{"formula": "V_O defect in the interface region of SiO2 on Si(001)", "case": "0.0 Å into the Si from interface 1, total charge 0, reaction: Si-Si + NH3 → Si-NH2 + H-Si", "xc": "r²SCAN", "remark": "one path at one site in one model; the bonds that change differ from those named; may include a change elsewhere in the stack; not checked against measurements", "energy of the initial state relative to the neutral site alone and NH3 in the gas [eV]": -0.28, "energy of the final state relative to the neutral site alone and NH3 in the gas [eV]": 0.30}